DFT results

polar orthorhombic (Pca21) Hf0.5Zr0.5O2 with Ca on 3.12% of the cation sites and compensating vacancies on 1.56% of the O sites, clamped to the polar phase's (111) plane at +3% biaxial strain, in its own lowest orientation, one quasi-random Zr16Hf15CaO63 cell | DFT (r2SCAN) (remark: not checked against measurements) | energy referenced to the polar Pca21 film: 0.0 meV per formula unit
LaMgGa [P-62m], r2SCAN structure | r²SCAN + spin-orbit coupling | ρλ along the a axis at constant λ: 192 ×10⁻¹⁶ Ω m² | resistivity–mean free path product for transport along c, constant-λ approximation: 90.0 ×10⁻¹⁶ Ω m² | ρλ product (constant mean free path, from the direction-averaged conductivity): 139 ×10⁻¹⁶ Ω m²
Cu substituting for Ni at the Σ9 (221)[1-10] symmetric tilt grain boundary in CsCl-type NiAl, 4.06 solute atoms per nm² | DFT (r2SCAN) (remark: a lower structure may exist) | nearest-neighbour Cu–Ni spacing (minimum): 2.39 Å | nearest-neighbour Cu–Al spacing (minimum): 2.41 Å | Bader charge of the Cu solute: -1.28 e | expansion normal to the boundary relative to the clean boundary: 0.04 Å
barium-doped HfO₂ in the polar Pca2_1 phase, Ba on 3.12% of cation sites with compensating V_O on 1.56% of O sites, (001) film at +1% biaxial strain, one quasi-random Hf31BaO63 cell, uniform polarization reversal with oxygen crossing the cation planes, through Pbcm | DFT (r2SCAN) (remark: the same calculation in r2SCAN+rVV10 missed its lab check; real films switch at far lower fields) | homogeneous-switching coercive field from the path's steepest slope, forward: 20.0 MV/cm | E_c,int from the path's maximum slope, backward direction: 18.7 MV/cm
trigonal W₂C [P3̄1m], Ni_W | PBEsol on r²SCAN geometries (remark: not checked against measurements) | Ni impurity formation energy, referenced to bulk Ni and bulk W: 0.70 eV
surface reaction HCO_ads → CH_ads + O_ads on single-crystal Ru(101̄1) | harmonic transition-state theory on optB88-vdW//rev-vdW-DF2 (remark: the same calculation in rev-vdW-DF2 missed its lab check on barriers) | log10 k_fwd (s⁻¹) at 200 °C: 7.4 | log10 k_fwd (s⁻¹) at 300 °C: 8.4 | log10 k_fwd (s⁻¹) at 400 °C: 9.1 | log₁₀(k_−1/s⁻¹), reverse step, per site with θ = 1 for each reacting adsorbate, T = 300 °C: -3.0
melt-quenched amorphous InGaZnO₄ (quench rate 270 K/ps), metal with a share of the trapped electrons at interstitial H (charge -1; with two electrons trapped on metals) | LAK ΔSCF on r²SCAN geometries (remark: not checked against measurements; a learned potential made the glass; without the cell's charged background, about 0.2 eV higher per unit of positive charge; some sites may ionize in a larger cell; some sites aren't minima in HSE06; some sites include a lasting rearrangement of the glass; most sites are probably less stable than at charge +1) | In 3d BE shift vs. the defect-free film's In mean (average of 35 In sites): -0.45 eV | minimum In 3d core-level shift (CLS) across 35 In sites, referenced to the mean In binding energy in the defect-free film: -0.85 eV | In 3d core-level binding energy shift relative to the In average in the defect-free film (maximum over 35 sites where the atom is In): 0.08 eV | In 3d core-level shift (CLS) averaged over the 15 sites with 3 O as bonded neighbours and referenced to the mean In binding energy in the defect-free film: -0.33 eV | In 3d core-level shift (CLS) averaged over the 15 sites with 4 O as bonded neighbours and referenced to the mean In binding energy in the defect-free film: -0.51 eV | In 3d core-level shift (CLS) averaged over the 4 sites with 5 O as bonded neighbours and referenced to the mean In binding energy in the defect-free film: -0.54 eV
zinc-blende BP [F-43m], Y on B's site, neutral, Y relaxed off the site | HSE06 (partly with r²SCAN force constants) + T-matrix and Boltzmann transport (remark: the same calculation in r2SCAN missed its lab check; may not be converged in the phonon mesh; rough, as it's largely extrapolated to long waves; from a small supercell, whose images affect the defect strongly) | κ_L at 300 K with 1 × 10²¹ defects/cm³: 34.3 W m⁻¹ K⁻¹